Hf3AlN [Cmcm], B substituting for N, 1 in 6 | GAM | mean density of states in a window of roughly ±0.4 eV centred on EF 0.495 states/eV per atom